Computed values

Calculations on antimony adatom on free-standing single-layer 1T-HfS2 with rev-vdW-DF2 (remark: such values missed their lab check) yield a transition level ε(+1/+2) measured from the VBM of 0.40 eV, a transition level ε(+1/+2) measured down from the CBM of 0.82 eV, an ε(+2/+1) − E_vac of -6.12 eV, a transition level ε(0/+1) measured from the VBM of 0.76 eV, a transition level ε(0/+1) measured down from the CBM of 0.46 eV and an ε(+1/0) − E_vac of -5.75 eV.
With r²SCAN, we obtain for Cu on B's site in BN (F-43m) (in its lowest form at each charge) (remark: not checked against measurements) a transition level ε(−2/−1) measured from the VBM of 3.14 eV, a pressure coefficient of ε(-1/-2) − E_V of 5 meV/GPa and a d(E_C − E_T)/dp, -1/-2 level of -2 meV/GPa.
Calculations on arsenic at an interstitial site in B4C (Cm) with r²SCAN (remark: the spin is unsure; a lower state may be missing; the guest may have taken a host atom's site) yield a no. of unpaired electrons for defect charge +3 of 0.0, a no. of unpaired electrons for defect charge +2 of 1, a no. of unpaired electrons for defect charge +1 of 0.0 and a local magnetic moment on the As atom in charge state +2, within its PAW sphere of 0.09 μ_B.
Calculations on an ordered monolayer of the thiol C7H8S (R-SH → RS* + ½ H2, R = benzyl) on bare Cu(111) (4.55 molecules per nm², 2 per cell) with r²SCAN+rVV10 on rev-vdW-DF2 geometries (remark: this kind of calculation missed its lab check; without the metal adatoms that real thiolates bind; such changes were mostly too negative) yield a ΔΦ of -1.19 eV.
With LAK on r²SCAN geometries, we obtain for an In atom (bonded to 4 O; 3.24 Å from the defect) at interstitial H (charge -1; as H on metal; nearest metals Zn at 1.6 Å, In at 2.1 Å, Zn at 2.1 Å, Ga at 3.0 Å and In at 3.2 Å) in a-InGaZnO4 (low density, 4.75 g/cc) (remark: such values missed their lab check, which had only other elements; a learned potential made the glass; usually not the lowest form at this charge) a ¹¹⁵In quadrupolar coupling constant C_Q of -320 MHz.
With RPBE, we obtain for adsorbed Mo cluster of size n = 6 on W(110) (minimum-energy configuration found, non-reacted with the surface) (remark: the same calculation in r2SCAN+rVV10 missed its lab check) a cluster binding energy per atom vs. separated adatoms on the surface (positive = bound) of 0.27 eV, an energy cost of splitting off one atom as an isolated adatom of 0.51 eV, an energy per metal atom referenced to the bulk phase of the metal of 0.33 eV, an average binding energy per atom of the supported cluster, free-atom reference (positive = bound) of 5.32 eV, an energy required to break up into separate 4- and 2-atom clusters on the surface of 0.58 eV and an energy required to break up into separate 3- and 3-atom clusters on the surface of 0.83 eV.
With r²SCAN, we obtain for a Ga atom (neighbours O at 1.83, 1.88, 1.89 and 1.96 Å; nearest metal Ga at 2.94 Å; 1.82 Å from the defect) at an O vacancy (charge +1; the missing O was bonded to 1 In and 2 Ga; nearest metals Ga at 1.8 Å, Ga at 1.9 Å, In at 2.2 Å, Ga at 3.0 Å and Ga at 3.2 Å) in amorphous oxide with a metal composition of In:Ga:Zn = 1:4:1 (remark: a learned potential made the glass; this form is never the stable one in HSE06) a s contribution to the local spin moment in the PAW sphere of 0.016 electrons, a l = 1 projected spin population in the atom's PAW augmentation sphere of 0.021 electrons and a n_d↑ − n_d↓ in the atom's PAW sphere of 0.011 electrons.
With PBE0-D3(BJ)/SMD//B3LYP-D4, we obtain for attack by H2O2, with retention of its O–O bond, that ruptures the Ta–O bond of a TaO(OH)2-OTaO(OH)2 cluster representing Ta2O5 in aqueous medium (3 additional explicit water molecules, 1 M etchant, pathway in which the metal first binds the incoming group) (remark: this method missed its lab check; the metal has fewer neighbors than in many solids, so may react far more easily than its film; the metal may hold too few waters; ωB97M-V's barriers on metals are below measured ones; forms with a further bridge, which can be much lower, were left out) an overall free-energy barrier ΔG‡ (25 °C, largest climb from the reactants or any earlier minimum) of 59.0 kJ mol⁻¹ and a common logarithm of the transition-state theory (TST) rate per bond per second in 1 molar etchant at 25 °C of 2.5.